First-principles data

VPd6Au5 [Cmmm] | r2SCAN | magnitude of the V spin magnetic moment with spin-orbit coupling: 1.72 μ_B
cubic PbVO3 [Pm-3m] | r2SCAN+U | magnitude of the V spin magnetic moment with spin-orbit coupling: 0.93 μ_B | net spin magnetic moment including spin–orbit interaction: 1.00 μB per formula unit
ZrTiSn [P4/nmm, no. 129] | r2SCAN | magnitude of the Ti spin magnetic moment with spin-orbit coupling: 0.88 μ_B | net spin magnetic moment including spin–orbit interaction: 1.05 μB per formula unit
Rb2TlCu2Cl6 [P-1, no. 2] | r2SCAN+rVV10 | magnitude of the Cu spin magnetic moment with spin-orbit coupling: 0.32 μ_B | net spin magnetic moment including spin–orbit interaction: 0.99 μB per formula unit
BaWF7 [P21/m, no. 11] | r2SCAN+U | magnitude of the W spin magnetic moment with spin-orbit coupling: 0.45 μ_B | net spin magnetic moment including spin–orbit interaction: 0.98 μB per formula unit
K2PuSnBr8 [P2/m] | r2SCAN+rVV10 | magnitude of the Pu spin magnetic moment with spin-orbit coupling: 4.15 μ_B
Hf2FeCoRh2Al2 [P-4m2, no. 115] | r2SCAN | magnitude of the Co spin magnetic moment with spin-orbit coupling: 1.34 μ_B
Na2NiOsO6 [P21/c, no. 14] | r2SCAN+U | magnitude of the Ni spin magnetic moment with spin-orbit coupling: 1.68 μ_B
NiSbSe4 [P2/m, no. 10] | r2SCAN+rVV10 | magnitude of the Ni spin magnetic moment with spin-orbit coupling: 0.59 μ_B
BiGaV2S6 [P21/m, no. 11] | r2SCAN+rVV10 | magnitude of the V spin magnetic moment with spin-orbit coupling: 1.71 μ_B
FrNi(SeO4)2 [P-1, no. 2] | r2SCAN+U | magnitude of the Ni spin magnetic moment with spin-orbit coupling: 1.11 μ_B
Fe3Ir2Pt [P4/mmm, no. 123] | r2SCAN | magnitude of the Fe spin magnetic moment with spin-orbit coupling: 3.24 μ_B
LiCrAmF6 [P21/c, no. 14] | r2SCAN+U | magnitude of the Cr spin magnetic moment with spin-orbit coupling: 2.78 μ_B | magnitude of the Am spin magnetic moment with spin-orbit coupling: 5.70 μ_B | net spin magnetic moment including spin–orbit interaction: 9.86 μB per formula unit
TiFeRhSn [F-43m, no. 216] | r2SCAN | magnitude of the Fe spin magnetic moment with spin-orbit coupling: 2.20 μ_B
PbMnInBr5 [C2/c, no. 15] | r2SCAN+U+rVV10 | magnitude of the Mn spin magnetic moment with spin-orbit coupling: 4.43 μ_B
Ag2PbF6 [P-1, no. 2] | r2SCAN+rVV10 | magnitude of the Ag spin magnetic moment with spin-orbit coupling: 0.42 μ_B
Cs2FeTe2 [Ibam, no. 72] | r2SCAN+rVV10 | magnitude of the Fe spin magnetic moment with spin-orbit coupling: 3.39 μ_B
WFeIr2 [Pmmm, no. 47] | r2SCAN | magnitude of the W spin magnetic moment with spin-orbit coupling: 0.17 μ_B | magnitude of the Fe spin magnetic moment with spin-orbit coupling: 2.98 μ_B | net spin magnetic moment including spin–orbit interaction: 2.83 μB per formula unit
BaCuIrO5 [P-1, no. 2] | r2SCAN | magnitude of the Cu spin magnetic moment with spin-orbit coupling: 0.36 μ_B | net spin magnetic moment including spin–orbit interaction: 0.42 μB per formula unit
GdNpO5 [C2/c] | r2SCAN | magnitude of the Gd spin magnetic moment with spin-orbit coupling: 6.82 μ_B
Ba3LaPt2O9 [C2/c, no. 15] | r2SCAN | magnitude of the Pt spin magnetic moment with spin-orbit coupling: 0.11 μ_B | net spin magnetic moment including spin–orbit interaction: 0.64 μB per formula unit
KUSe3S [P21/m, no. 11] | r2SCAN+rVV10 | magnitude of the U spin magnetic moment with spin-orbit coupling: 1.17 μ_B
U2Se3S [C2/m] | r2SCAN+rVV10 | magnitude of the U spin magnetic moment with spin-orbit coupling: 1.82 μ_B
Na3UTi2S6 [C2/m] | r2SCAN | magnitude of the U spin magnetic moment with spin-orbit coupling: 1.94 μ_B | magnitude of the Ti spin magnetic moment with spin-orbit coupling: 1.02 μ_B